First-principles data

Crystal & Space group & System & Theory & Remark & Result \\
\hline
substitutional N at the O site in a-InGaZnO with In:Ga:Zn = 4:1:1 & - & charge +1, as N bonded to an O, with O bonded to In at 2.09 Å, In at 2.56 Å, and N bonded to In at 2.13 Å, In at 2.14 Å, In at 2.22 Å & DFT-r2SCAN & a learned potential made the glass & d_O-N 1.529 Å; ω_max of the defect (harmonic, host fixed) 752 cm^-1; QTAIM charge of that O atom -0.86 e; QTAIM charge of that N atom -0.91 e \\
gaseous Zn(OEt)2 & - & name: diethoxozinc & r²SCAN-D4//ωB97X-D3(BJ) & not checked against measurements & VIE 8.71 eV; ionization energy (adiabatic) 8.52 eV; EA_ad 0.51 eV; negative-ion vertical detachment energy 1.85 eV \\
antiparallel bilayer of GaS on H-MoTe2 in AbA BaaB stacking & - & sites lettered from the bottom, anions in capitals, strained to a common lattice & rev-vdW-DF2 & not checked against measurements; sensitive to the choice of valence shells & interlayer gap Δz between the interfacial atomic planes 3.318 Å \\
a-Ta2O5 with a surface OH coverage of 4.7 per nm² & - & tricarbonyl(trimethylenemethane)ruthenium adsorbed on a full inhibitor layer of acetic acid (bound by AcOH + OH* → C2H3O2* + H2O; 3.9 per nm²), 1.27 nm² cell, gas at 10 Pa & transition-state theory on ωB97M-V//r²SCAN+rVV10 & not checked against measurements; one patch of a glass that a learned potential made; the slab has a lower form; with estimated vibrations & log₁₀ of the equilibrium fractional surface coverage of the undissociated molecule at 250 °C, reactions excluded -5.4 \\
fragmentation of an isolated Si2HCl5 molecule into SiCl3⁻ and SiHCl2 upon electron attachment & - & parent molecule: pentachlorodisilane & ωB97M-V//ωB97X-D3(BJ) & not checked against measurements & thermochemical threshold Eth(0 K) 0.29 eV \\
surface reaction CHNH(a) → CNH(a) + H(a) on the Si termination of TiSi(210) (unit cell axes b < c < a) & - & - & r²SCAN+rVV10//rev-vdW-DF2 & not checked against measurements & surface reaction energy ΔE, each adsorbate in its own cell 0.47 eV \\
gas-phase reaction BH2(nPr) → BH3 + propene & - & - & ωB97M-V//PBE0-D3(BJ) & not checked against measurements & enthalpy change of the reaction at 298 K 130.7 kJ mol⁻¹; Gibbs free energy of reaction at 298 K and 1 bar 89 kJ mol⁻¹; Gibbs free energy of reaction at 500 K and 1 bar 61 kJ mol⁻¹; Gibbs free energy of reaction at 700 K and 1 bar 33 kJ mol⁻¹ \\
aqueous conversion of [Si(C2H3O2)(OH)4]⁻ (trigonal bipyramidal, singlet, ligand bound by 1 carboxyl O) to [SiO(C2H3O2)(OH)2]⁻ (tetrahedral, singlet, ligand bound by 1 carboxyl O) & - & balanced by liquid water; ligand, in any protonation state: acetate & r²SCAN-D4/SMD//B3LYP-D4 with no outer waters & not checked against measurements & standard ΔG at 25 °C 17.0 kJ mol⁻¹ \\
gas-phase reaction HfCp(NMe2)3 + HF → HfCpF(NMe2)2 + HNMe2 & - & - & ωB97M(2)//PBE0-D3(BJ) & not checked against measurements & enthalpy change of the reaction at 298 K -110.9 kJ mol⁻¹ \\
4H-silicon carbide & P63mc & B–B complex (B_C–B_C), 4H polytype, charge +1, spin 1/2, on the quasi-cubic site of C and the quasi-cubic site of C, about C1 symmetry, nucleus: B with 4 Si at 1.94 to 2.12 Å, part of the defect, 2.68 Å from the atom with the most spin & PBEsol on HSE06 geometries & probably depends on the cell's size & isotropic ¹¹B hyperfine coupling constant 6.87 MHz; dipolar hyperfine coupling T of ¹¹B (A∥ = a_iso + 2T) 5.39 MHz; nuclear quadrupole coupling constant of ¹¹B 2.52 MHz; ∫(ρ↑ − ρ↓) dV over the atom's Voronoi cell 0.073 electrons \\
gaseous RuH(CH2CHCHCH2)I(CO)2 & - & - & ωB97X-D3(BJ) & a species has a lower, rearranged form & μ 5.59 D \\
bare TiN(100) surface & - & bis(ethylbenzene)molybdenum adsorbed on a full inhibitor layer of 3-hexyne (bound by hexyne → C6H9* + ½ H2; 2.8 per nm²), less one molecule per cell,, 1.78 nm² cell, gas at 10 Pa & transition-state theory on optB88-vdW//r²SCAN+rVV10 & not checked against measurements; a structure isn't fully relaxed; with estimated vibrations & log₁₀ of the equilibrium fractional surface coverage of the undissociated molecule at 250 °C, reactions excluded -3.7 \\
rock salt-type Al0.75Sc0.25N:In (2.08% of cations) & - & stress-free, one quasi-random Al35Sc12InN48 cell & r²SCAN+rVV10 & not checked against measurements & a-axis length 4.185 Å \\
polar orthorhombic (Pca21) ZrO2 with Y on 6.25% of the cation sites, Sc on 6.25% of the cation sites and compensating vacancies on 3.12% of the O sites & - & stress-free, one quasi-random Zr28Y2Sc2O62 cell, uniform polarization reversal with the polar and spacer layers swapping roles & DFT-PBEsol & the same calculation in r2SCAN+rVV10 missed its lab check; a more distorted form of the stress-free polar phase is lower; real films switch at far lower fields & theoretical intrinsic coercivity from the steepest slope of the polarization-reversal path, forward 6.3 MV/cm; theoretical intrinsic coercivity from the steepest slope of the polarization-reversal path, backward 3.7 MV/cm \\
(101) surface of α-cristobalite SiO2 with a single-silanol density of 4.9 nm⁻² & - & Al atom (in C3H9AlNO; bonded to O and N, and to 2 O of the surface) of the adsorbed product of the step O-AlMe(OiPr)* + NH3 → O-Al(NH2)(OiPr)* + CH4 (earlier: AlMe2(OiPr) monomer binds at O-H and loses Me as CH4), coverage 0.61 per nm² & r²SCAN ΔSCF on r²SCAN+rVV10 geometries & its lab check passed, but had no case like this; its calibration, in a metal, may not carry over; the product may have lower forms & binding energy Eb of the aluminum 2p3/2 level with respect to the vacuum level of the surface without adsorbates (calibrated to one measured line) 79.95 eV \\
intermetallic Zr4Al3 & P6/mmm & (0001) top surface, current in that plane and perpendicular to [11-20], single crystal with fully diffuse surfaces & r²SCAN + a Boltzmann size-effect model & not checked against measurements; its bulk resistivity comes from a calculation that missed its lab check & resistivity of a 5 nm wide square wire at 295 K 63.1 μΩ-cm; resistivity of a 10 nm wide square wire at 295 K 46.7 μΩ-cm; resistivity of a 20 nm wide square wire at 295 K 38.1 μΩ-cm \\